DFT results

MoP2 (molybdenum diphosphide) [C2/m] / PBEsol / smallest first-neighbour distance of phosphorus 2.197 Å / longest P bond length in the first coordination shell 2.760 Å
SnGe [P63mc] / r²SCAN / K0 55 GPa